Formula  Space group  Theory  Volume [Å^3/atom]
Xe  P63/mmc  HSE06+D3  72